Calculated properties

[r2SCAN+rVV10] La₂AgGaTe₅ in Cmc2₁, No. 36: average QTAIM charge of Ag = 0.23 e, average QTAIM charge of La = 1.72 e, average QTAIM charge of Ga = 0.67 e, average QTAIM charge of Te = -0.87 e
[DFT (r2SCAN)] Sr₂MnPt₃As₄ in P4̄m2, No. 115: average QTAIM charge of Sr = 1.44 e, average QTAIM charge of Mn = 0.83 e, average QTAIM charge of Pt = -0.81 e, average QTAIM charge of As = -0.32 e
[DFT (r2SCAN)] AgZn₆Ga₅ in Pmmm, No. 47: average QTAIM charge of Ag = -0.41 e, average QTAIM charge of Zn = 0.07 e, average QTAIM charge of Ga = 0.00 e
[DFT (r2SCAN)] Sr2Ga5Sn in Cmcm: average QTAIM charge of Sr = 1.36 e, average QTAIM charge of Ga = -0.36 e, average QTAIM charge of Sn = -0.93 e
[r2SCAN+rVV10] Na₆AgBr₈ in Fm3̄m, No. 225: average QTAIM charge of Na = 0.87 e, average QTAIM charge of Ag = 0.66 e, average QTAIM charge of Br = -0.74 e
[DFT (r2SCAN)] Mg₃PtAl₃Si₂ in P6̄2m, No. 189: average QTAIM charge of Mg = 1.62 e, average QTAIM charge of Pt = -4.27 e, average QTAIM charge of Al = 1.67 e, average QTAIM charge of Si = -2.80 e
[DFT (r2SCAN)] Ca₂Sn in P6₃/mmc, No. 194: average QTAIM charge of Ca = 1.28 e, average QTAIM charge of Sn = -2.56 e
[DFT (r2SCAN)] Cs₂KRhH₆ in Fm3̄m, No. 225: average QTAIM charge of Cs = 0.77 e, average QTAIM charge of K = 0.82 e, average QTAIM charge of Rh = 0.22 e, average QTAIM charge of H = -0.43 e